{"compound": "SiO₂(101) (α-cristobalite, 4.9 single silanols/nm²)", "system": "band of the Si-O stretch of OH bonded to Si (the lower in wavenumber of 2 such; one mode per cell) at the reacting site after the step O-SiMe3* + SiH(NMe2)3 → O-SiH(NMe2)2* + SiMe3(NMe2) (earlier: SiMe3(NMe2) binds at O-H and loses NMe2 as HNMe2), slab model with a cell area of 1.6 nm²", "method": "PBEsol", "remark": "such values missed their lab check in r2SCAN+rVV10; the product may have lower forms", "ν̃_harm [1/cm]": 896}
{"compound": "hydroxylated (1̄11)-oriented monoclinic HfO₂ surface with 2.3 × 10¹⁴ terminal and 2.3 × 10¹⁴ bridging OH per cm²", "system": "band of the Hf-O stretch of O bonded to Hf and Mo (mixed with the Mo-O stretch of O bonded to three Hf and Mo; the higher in wavenumber of 2 such; one mode per cell) at the reacting site after the step O-MoO2Cl* + H2O → O-MoO2(OH)* + HCl (earlier: MoO2Cl2 binds at O-H and loses Cl as HCl), slab model with a cell area of 1.3 nm²", "method": "rev-vdW-DF2", "remark": "such values missed their lab check in r2SCAN+rVV10; the product may have lower forms", "ν̃_harm [1/cm]": 483}
{"compound": "bare (0001) surface of α-Al₂O₃", "system": "band of the symmetric Si-C stretch of CH3 bonded to Si (mixed with the Al-O stretch of O bonded to three Al and Si; one mode per cell) at the reacting site after the step SiMe3Cl → SiMe3* + Cl*, slab model with a cell area of 1.4 nm²", "method": "PBEsol", "remark": "such values missed their lab check in r2SCAN+rVV10; other bonds also changed, which the equation doesn't show; the product may have lower forms; less sure, as it couples to atoms that were held", "ν̃_harm [1/cm]": 617}
{"compound": "wurtzite GaN", "space_group": "P63mc", "system": "Fe on Ga's site next to S on N's site, charge 0, Cs symmetry, local vibrational mode: the highest of 3, mainly a stretch of Ga-S, in a phonon gap", "method": "PBEsol at r²SCAN's lattice", "remark": "its lab check passed, but had no case like this", "ν_harm [1/cm]": 406}
{"compound": "BN", "space_group": "F4̄3m", "system": "defect pair of an O atom occupying a N lattice site and a H interstitial (O_N–Hᵢ), charge 0, C3v symmetry, local vibrational mode: the 2nd highest of 2, a bend or wag of H across its bond to B, 2-fold degenerate", "method": "HSE06 at r²SCAN's lattice", "ν_harm [1/cm]": 1928}
{"compound": "adsorbate-free Ru(0001)", "system": "band of the in-plane vibration of H bonded to three Ru (the 2nd highest in wavenumber of 3 such; one mode per cell) at the reacting site after the step SiH2Cl* → SiH2* + Cl* (earlier: SiH2Cl2 dissociates at its bond to Cl), slab model with a cell area of 1.0 nm²", "method": "r²SCAN+rVV10", "remark": "such values missed their lab check in r2SCAN+rVV10; two H had left the Si atom beforehand, which the equation doesn't show; the product may have lower forms", "ν̃_harm [1/cm]": 863, "harmonic frequency of the deuterated isotopologue (D replacing H) [1/cm]": 610}
{"compound": "adsorbate-free Ir(111)", "system": "band of the symmetric Co-C stretch of CH bonded to two C and Co (one mode per cell) at the reacting site after the step CoCp(CO)2 → Co(C5H5)(CO)* + CO*, slab model with a cell area of 1.0 nm²", "method": "PBEsol", "remark": "such values missed their lab check in r2SCAN+rVV10; the product may have lower forms", "ν̃_harm [1/cm]": 440}
{"compound": "rhombohedral perovskite LaAlO₃", "system": "defect pair of a N atom occupying an O lattice site and an Al vacancy defect (N_O–Vac_Al), charge +1, C1 symmetry, local vibrational mode: the 2nd highest of 2, an asymmetric O-N-O stretch", "method": "RPBE at r²SCAN's lattice", "remark": "its lab check passed, but had no case like this", "ν_harm [1/cm]": 844}
{"compound": "amorphous InGaZnO₄ surface model (OH coverage = 6.9 nm⁻²)", "system": "band of the rock of CH3 bonded to Al (2 modes per cell) at the reacting site after the step O-H* + O-AlMe2* → (O)2AlMe* + CH4 (earlier: AlMe3 monomer binds at O-H and loses Me as CH4), slab model with a cell area of 1.2 nm²", "method": "rev-vdW-DF2", "remark": "such values missed their lab check in r2SCAN+rVV10; one small patch, and a learned potential made the glass; the product may have lower forms", "harmonic vibrational frequency (intensity-weighted average) [1/cm]": 678}
{"compound": "β-Si₃N₄(0001) surface terminated with 6.0 NH₂ and 6.0 NH per nm²", "system": "gain peak (mostly the bend of NH bonded to Hf and Si) in the infrared difference spectrum (after less before, reacting groups only, field normal to the surface, 20 cm-1 line width) of the step N-Hf(NH2)(NEtMe)2* + NH3 → N-Hf(NH2)2(NEtMe)* + HNEtMe (earlier: Hf(NEtMe)4 binds at N-H and loses NEtMe as HNEtMe, then NH3 replaces the grafted group's NEtMe with NH2, releasing HNEtMe), slab model with a cell area of 1.5 nm²", "method": "r²SCAN+rVV10", "remark": "such values missed their lab check in r2SCAN+rVV10; the product may have lower forms", "ν̃_harm [1/cm]": 990}
{"compound": "Si(100)-(2×1), with one H on each dimer atom", "system": "band of the skeletal bend at Mo bonded to three N and Si (mixed with the motion of the slab's own bonds; the lower in wavenumber of 2 such; one mode per cell) at the reacting site after the step Si-H* + Mo(NtBu)2(NMe2)2 → Si-Mo(NtBu)2(NMe2)* + HNMe2, 1.2 nm² cell", "method": "rev-vdW-DF2", "remark": "the product may have lower forms; less sure, as it couples to atoms that were held", "ν̃_harm [1/cm]": 308}
{"compound": "adsorbate-free W(110)", "system": "band of the C-H stretch of CH3 bonded to Si and W (mixed with the antisymmetric C-H stretch of CH3 bonded to N; the higher in wavenumber of 2 such; 2 modes per cell) at the reacting site after the step SiMe3(NMe2) → SiMe3* + NMe2*, slab model with a cell area of 1.1 nm²", "method": "rev-vdW-DF2", "remark": "such values missed their lab check in r2SCAN+rVV10; the product may have lower forms", "harmonic vibrational frequency (intensity-weighted average) [1/cm]": 2937}